Calculated properties

PBE0-D3(BJ)//ωB97X-D3(BJ) predicts that the gas-phase dissociative ionization e⁻ + Mo(CO)5(SMe2) → Mo(CO)4(SMe2) + CO⁺ + 2 e⁻ (remark: not checked against measurements) has a thermodynamic energy threshold E_thr at 0 K of 15.61 eV.
PBEsol ΔSCF on r²SCAN+rVV10 geometries gives a surface In atom (bonded to 5 O; 1.3 Å below the adsorbate-free surface's top heavy atom) beside reacted SiMe3Cl (split into C3H9Si (on O) and Cl (on In)) on OH-terminated bixbyite In2O3(111) with a bridging OH density of 3.4 nm⁻² (surface coverage 0.56 nm⁻²) (remark: its lab check passed, but had no case like this; other products may be lower) an In 3d5/2 binding energy shift relative to the substrate peak of 0.25 eV.
ωB97X-D3(BJ) predicts that the reactant complex of the gas-phase protolysis MoCp2Cl2 + N2H4 → Mo(NH2NH)CpCl2 + CpH (singlet state) has a relative entropy at 298 K and 1 bar (vs. separated reactants) of -157.0 J/(mol K) and a Σq_Hirshfeld (atoms of reactant 1) of -0.01 e.
rev-vdW-DF2 gives AlH(CH3)I adsorbed on Al/Cu-terminated η2-CuAl(001) (axes b < c < a) an Al-H bond length of the adsorbed species of 1.78 Å and an Al-I bond length of the adsorbed species of 2.74 Å.
r2SCAN gives wurtzite GaN co-doped with Li (12.5% of cation sites) and Ta (12.5% of cation sites) (stress-free, single Ga36Li6Ta6N48 special quasirandom structure, lowest-barrier path found without constraints for polarization reversal in 48 formula units) (remark: not checked against measurements) a ferroelectric switching barrier of 59.9 meV per formula unit.
PBEsol ΔSCF on r²SCAN geometries gives an N atom (bonded to 4 Ti at 2.04 to 2.20 Å and 1 Hf at 2.30 Å; 2.1 Å from the defect's centre; in the electrode's outer plane against the amorphous HfO2) at a Ti vacancy (in the electrode's outer plane against the amorphous HfO2) in a stack of amorphous layers of HfO2 and SiO2 between TiN(001) contacts with 1.7 × 10¹⁴ cm⁻² of additional oxygen (remark: atoms' shifts narrowly missed their lab check; one small model of the interface; the stack has a lower, rebuilt form) a N 1s core-electron binding energy (CEBE) from the Fermi level, with one-line calibration to experiment of 396.78 eV, a N 1s XPS chemical shift from the mean line of the electrode interior in the defect-free stack of -0.62 eV, a ΔE_init(N 1s) relative to the mean binding energy inside the electrode of the defect-free cell of -0.61 eV and a ΔEB(N 1s), final-state component, with zero at the mean line inside the electrode of the defect-free stack of -0.01 eV.
transition-state theory on r²SCAN+rVV10 gives the etch step F2(g) → F (on a further Ge) + F (on its neighbour Ge and a further Ge), with the surface's Ge-Ge parted (the first reaction of F2 near the Si-Ge back bond of (*Ge)2SiF2; once the site has reacted with 1 F2) on Si0.5Ge0.5(100)-(2×1), with one F on each dimer atom (near the site: one Ge atom starts bonded to Si at 2.37, Ge at 2.43, Ge at 2.44, Ge at 2.44 Å, 1.22 nm² cell) (remark: this method missed its lab check on barriers; another bond may react more easily; one random arrangement of the alloy) a log10 of the rate per empty site in s⁻¹ for gas-phase reactant at 1 Torr crossing the barrier at 250 °C of 4.8 and a log10 of the rate per empty site in s⁻¹ for gas-phase reactant at 1 Torr crossing the barrier at 600 °C of 4.4.
PBEsol on HSE06 geometries predicts that Ti_Si-P_Si in beta-Si3N4 (P6_3/m, No. 176) (charge 0, spin 1/2, about C1 symmetry, nucleus: P with 4 N at 1.58 to 1.67 Å, part of the defect, 3.01 Å from the atom with the most spin) has a Voronoi spin population of the atom of 0.017 electrons.
optB88-vdW on rev-vdW-DF2 geometries gives an ordered monolayer of the carboxylic acid C13H26O2 (R-COOH → RCOO* + ½ H2, R = dodecyl) on clean platinum (111) surface (5 molecules/nm², 1 per cell) (remark: not checked against measurements; noisy by about 0.05 eV) a work function of the bare surface of 5.99 eV.
rev-vdW-DF2 on r²SCAN+rVV10 geometries gives one triplet O2 molecule in SnO2 in the amorphous state (at one cell's bottleneck, in a ring of 5 Sn and 5 O atoms, centred 1.64 Å from the nearest atom of the undisturbed glass, closest contact O to O 2.04 Å) (remark: not checked against measurements; a learned potential made the glass; the search can miss sites where the gas takes an electron or reacts; the gas is partly an ion, which semilocal DFT favours; some of the gas's spin passes to the glass; a lower path may be missing) an Ea for permeation (highest transition state on the easiest route through the glass vs. the free gas) of 3.69 eV and a diffusion barrier (highest point on the lowest-barrier path through the glass, relative to the lowest-energy site) of 2.31 eV.
r²SCAN+rVV10 on rev-vdW-DF2 geometries gives an ordered monolayer of the carboxylic acid C13H26O2 (R-COOH → RCOO* + H*, R = dodecyl, H* on a surface anion) on clean rutile GeO2(110) (remark: not checked against measurements; sensitive to the slab's thickness; a small difference, which magnifies errors) a ΔE per added molecule (2.80 → 3.74 molecules/nm², ΔE < 0 favorable) of -3.0 eV.
harmonic transition-state theory on rev-vdW-DF2 predicts that the reaction (CH3)2NNH2* → CH3N(CH2)NH2* + H* on Ir(111) precovered with 1.9 hfac per nm² (1.61 nm² cell, hfac: hexafluoroacetylacetonate) (remark: this method missed its lab check on clean surfaces' barriers; may be too fast, as any rise to the separated fragments isn't counted) has a log10 of the forward rate coefficient in s⁻¹ at 200 °C of 5.5, a log10 of the forward rate coefficient in s⁻¹ at 300 °C of 6.8 and a log10 of the forward rate coefficient in s⁻¹ at 400 °C of 7.7.